| Crystal | Space group | Functional | Density ρ [g/cm³] | Decomposition energy (negative if stable) [meV/atom] | Cohesive energy [eV atom⁻¹] |
|---|---|---|---|---|---|
| BaLu3ZrN5 | R3m | r²SCAN | 9.49 | 102 | 6.22 |